| Crystal | Symmetry | Case | Theory | Result |
|---|---|---|---|---|
| rhombohedral Mg8FeIr7F48 | R-3 | - | r²SCAN | density 5.22 g/cc; E_hull (compound itself excluded from the hull) 7 meV atom⁻¹; crystal binding energy relative to isolated atoms 4.26 eV/atom; density of states at the Fermi level 0.34 per eV per atom |
| monoclinic Hf5NbC5 | C2/m | - | r²SCAN | density 11.87 g/cc; E_hull (compound itself excluded from the hull) 75 meV atom⁻¹; crystal binding energy relative to isolated atoms 7.86 eV/atom; density of states at the Fermi level 0.26 per eV per atom |
| monoclinic NaHf3N4 | C2/m | - | r²SCAN | density 10.84 g/cc; E_hull (compound itself excluded from the hull) 9 meV atom⁻¹; crystal binding energy relative to isolated atoms 6.63 eV/atom; density of states at the Fermi level 0.17 per eV per atom |
| triclinic SrWN3 | P1 | - | r²SCAN | density 7.25 g/cc; E_hull (compound itself excluded from the hull) 51 meV atom⁻¹; crystal binding energy relative to isolated atoms 5.65 eV/atom |
| rhombohedral Mg4GeSi | R-3m | - | r²SCAN | density 2.58 g/cc; E_hull (compound itself excluded from the hull) 1 meV atom⁻¹; crystal binding energy relative to isolated atoms 2.85 eV/atom |
| Ru2IrO6 | P321 | - | r²SCAN | density 8.69 g/cc; E_hull (compound itself excluded from the hull) 93 meV atom⁻¹; crystal binding energy relative to isolated atoms 5.11 eV/atom; density of states at the Fermi level 0.36 per eV per atom |
| ZnSbO2Cl | P21/m | - | r2SCAN+rVV10 | density 5.24 g/cc; E_hull (compound itself excluded from the hull) 14 meV atom⁻¹; crystal binding energy relative to isolated atoms 3.79 eV/atom |
| Ba2In2O5 | Ima2 | - | r2SCAN+rVV10 | density 6.40 g/cc; E_hull (compound itself excluded from the hull) 10 meV atom⁻¹; crystal binding energy relative to isolated atoms 5.04 eV/atom |
| monoclinic Ag2B2SeS3 | C2 | - | r²SCAN | density 5.10 g/cc; E_hull (compound itself excluded from the hull) 81 meV atom⁻¹; crystal binding energy relative to isolated atoms 3.95 eV/atom |
| triclinic ReSi7O16 | P1 | - | r²SCAN | density 2.85 g/cc; E_hull (compound itself excluded from the hull) 132 meV atom⁻¹; crystal binding energy relative to isolated atoms 6.29 eV/atom |
| tetragonal LuCoIn4Sn | P4/mmm | - | r2SCAN+rVV10 | density 8.92 g/cc; E_hull (compound itself excluded from the hull) 34 meV atom⁻¹; crystal binding energy relative to isolated atoms 3.60 eV/atom; density of states at the Fermi level 0.49 per eV per atom |
| orthorhombic Y2Rh8Ge12N | Cmm2 | without spin polarization | r²SCAN | density 7.98 g/cc; crystal binding energy relative to isolated atoms 4.98 eV/atom; density of states at the Fermi level 0.374 per eV per atom |
| rhombohedral ScInTe3 | R-3m | - | r2SCAN+rVV10 | density 5.36 g/cc; crystal binding energy relative to isolated atoms 3.77 eV/atom |
| rhombohedral Sb2AsSe2 | R-3m | - | r2SCAN+D4 | density 6.19 g/cc; E_hull (compound itself excluded from the hull) 126 meV atom⁻¹; density of states at the Fermi level 0.61 per eV per atom |
| orthorhombic V5Ge4 | P212121 | - | r²SCAN | density 6.83 g/cc; E_hull (compound itself excluded from the hull) 77 meV atom⁻¹; crystal binding energy relative to isolated atoms 4.62 eV/atom; density of states at the Fermi level 0.44 per eV per atom |
| trigonal Al35SnAs36 | P-3m1 | - | r²SCAN | density 4.75 g/cc; E_hull (compound itself excluded from the hull) 320 meV atom⁻¹; crystal binding energy relative to isolated atoms 3.52 eV/atom; density of states at the Fermi level 0.14 per eV per atom |
| Fe2Ni3 | I4/mmm | - | r2SCAN+rVV10 | density 8.76 g/cc; E_hull (compound itself excluded from the hull) 31 meV atom⁻¹; crystal binding energy relative to isolated atoms 5.00 eV/atom; density of states at the Fermi level 0.61 per eV per atom |
| orthorhombic NaNdTi2O6 | Pmn21 | - | HSE06+D3 | density 5.44 g/cc; E_hull (compound itself excluded from the hull) 15 meV atom⁻¹ |
| orthorhombic C4O2N10 | P212121 | - | r2SCAN+rVV10 | density 1.92 g/cc; E_hull (compound itself excluded from the hull) 818 meV atom⁻¹; crystal binding energy relative to isolated atoms 4.75 eV/atom |
| Fe3Ga2Ge4 | Cm | no spin | r²SCAN | density 8.13 g/cc; crystal binding energy relative to isolated atoms 3.75 eV/atom; density of states at the Fermi level 0.534 per eV per atom |
| hexagonal La5Sn3C | P63/mcm | - | r²SCAN | density 6.41 g/cc; E_hull (compound itself excluded from the hull) 47 meV atom⁻¹; crystal binding energy relative to isolated atoms 4.87 eV/atom; density of states at the Fermi level 0.74 per eV per atom |
| orthorhombic CdInSbTe | Pmm2 | - | r2SCAN+rVV10 | density 5.68 g/cc; E_hull (compound itself excluded from the hull) 56 meV atom⁻¹; crystal binding energy relative to isolated atoms 2.62 eV/atom |
| Rh2TaGa | I4/mmm | - | r²SCAN | density 12.92 g/cc; E_hull (compound itself excluded from the hull) -47 meV atom⁻¹; crystal binding energy relative to isolated atoms 6.14 eV/atom; density of states at the Fermi level 0.28 per eV per atom |
| ZnBeGe2N4 | Pc | - | r2SCAN+rVV10 | density 5.60 g/cc; E_hull (compound itself excluded from the hull) 21 meV atom⁻¹; crystal binding energy relative to isolated atoms 4.68 eV/atom |